* CsCl-type IrAl, Si$_{\mathrm{Al}}$, 1 in 16: LAK (remark: doubtful: it includes the strain energy of another functional's geometry) substitution energy 1.9 eV
* trigonal Al2 Cu1 in #164: optB88-vdW density of electronic states g(E) within roughly 0.2 eV on either side of the Fermi level 0.228 states/eV per atom, ⟨v$_{F}$⟩ 10.49 10⁵ m/s
* ZrWSe2Te2 in P3m1: rev-vdW-DF2 cell length a 3.565 Å, c 13.64 Å
* WMoSe4 in Pmmn, sheet, 1 layer: DFT-PBE CBM depth below vacuum 3.6 eV
* orthorhombic silica in #33: HSE06@PBE calculated largest gap near E$_{F}$ 7.516 eV, calculated HOMO-LUMO energy gap ΔE$_{HL}$ 7.516 eV; vs experiment: SiO2 (phase not stated): band gap 9.0 eV (300 K)
* yuanjiangite (AuSn), neutral V$_{\mathrm{Sn}}$, 32-atom cell, Au-rich: r2SCAN+rVV10 (remark: doubtful: it includes the strain energy of another functional's geometry) formation enthalpy 1.3 eV
* RbFeS2 in C2/c, (001) surface, 7.2 Å film: DFT-r2SCAN calculated band gap E$_{g}$ 0.0 eV
* HfNbCN in R3m, (11-20) surface, 4.8 Å film: DFT-r2SCAN density of electronic states g(E) within roughly 0.2 eV on either side of the Fermi level 0.430 states/eV per atom
* hexagonal C1 Cs2 Ge1 S1(11$\bar{2}$0) surface in #187, 5.3 Å film: DFT-PBEsol mean nearest-neighbor separation 2.723 Å, vertical distance between the film's topmost and bottommost nuclei 5.674 Å, shortest nearest-neighbor distance 1.413 Å
* InGaSb2 in P3m1: DFT-PBEsol (remark: without LO-TO splitting) ω$_{max}$(Γ) 207 cm⁻¹
* CsCl-type ruthenium monosilicide: DFT-PBEsol cell volume per atom 12 Å3/atom
* monoclinic Al3 In1 N6 Sc2 in #8, neutral V$_{\mathrm{N}}$ (next to 2 Al, 2 In and 2 Sc), 36-atom cell, from the pure elements: SevenNet-l3i5+D3(BJ) (machine-learned potential) formation enthalpy 2.6 eV